Calculated properties

Task: estimate the HSE06 hybrid DFT result for CsPbI$_{3}$ (caesium lead triiodide) (space group Cmcm, no. 63) ((001) in-plane biaxial strain of -0.8%).
Answer: absorption edge at α = 10 μm⁻¹ 3.262 eV, optical reflectance for 589 nm light 15.90 %, real part of the complex refractive index at 589 nm 2.326, 589 nm extinction coefficient 0.000, real part of the complex refractive index at 193 nm 1.422 and 193 nm extinction coefficient 0.569
In the lab, unstrained CsPbI3 (phase not stated) shows a refractive index of 2.46 (at 435 nm).

Q: What does r2SCAN meta-GGA give for BeMg$_{2}$SeTe$_{2}$ (space group Imm2, no. 44)?
A: The absorption edge at α = 10 μm⁻¹ is 4.050 eV, the optical reflectance for 589 nm light is 18.78 %, the real part of the complex refractive index at 589 nm is 2.530, the 589 nm extinction coefficient is 0.000, the real part of the complex refractive index at 193 nm is 2.022 and the 193 nm extinction coefficient is 2.430.